Calculated properties

r2SCAN+rVV10 predicts that an O atom (in CH4InO; bonded to H and In; accepting an H bond from O) of the adsorbed product of the step O-InMe2* + H2O → O-InMe(OH)* + CH4 (earlier: InMe3 binds at O-H and loses Me as CH4) on α-cristobalite SiO2(101) with 4.9 Q³ silanols/nm² (adsorption density 0.61 nm⁻²) (remark: the product may have lower forms) has an oxygen–hydrogen bond length of 0.96 Å, an oxygen–indium bond length of 2.02 Å, a H-to-acceptor distance in the hydrogen bond received from oxygen of 1.59 Å and a z − z(top heavy atom of the adsorbate-free surface) of 1.4 Å. r2SCAN+rVV10 predicts that a surface O atom (bonded to 2 H and Hf; donating an H bond to Cl; 0.4 Å above the adsorbate-free surface's top heavy atom) beside intact adsorbed TaCl5 on hydroxylated monoclinic HfO2(-111) surface (2.3 terminal OH/nm², 2.3 bridging OH/nm²) (adsorption density 0.76 nm⁻²) (remark: a bond of the surface opens) has an oxygen–hydrogen bond length of 0.97 Å, an oxygen–hafnium bond length of 2.26 Å and a H-bond distance between its own H and the accepting Cl atom of 2.18 Å. r2SCAN+rVV10 gives an O atom (in a molecule with no bond to the surface; bonded to H and C; accepting an H bond from O, donating an H bond to O) of intact adsorbed hexafluoroacetylacetone (enol) on hydroxylated alpha-phase Al2O3 (0001) with 15.3 × 10¹⁴ bridging OH groups per cm² (adsorption density 0.73 nm⁻²) (remark: at best metastable, as a reacted form is lower) an oxygen–hydrogen bond length of 1.01 Å, an oxygen–carbon bond length of 1.31 Å, a H-to-acceptor distance in the hydrogen bond received from oxygen of 2.24 Å, a H-bond distance between its own H and the accepting O atom of 1.65 Å and a z − z(top heavy atom of the adsorbate-free surface) of 2.8 Å. r2SCAN+rVV10 gives a surface O atom (bonded to H and 2 Zn, and to Si of the adsorbate; 1.7 Å below the adsorbate-free surface's top heavy atom) beside intact adsorbed SiCl4 on amorphous InGaZnO4 with 6.9 OH per nm² (coverage 0.86 per nm²) (remark: one small patch, and a learned potential made the glass; the surface is metastable, as it has a lower form; at best metastable, as a reacted form is lower) an oxygen–hydrogen bond length of 0.97 Å, a minimum bond distance r_min(O–Zn) of 2.18 Å, a longest O–Zn bond of 2.19 Å and a d(O–Si_ads) of 1.77 Å.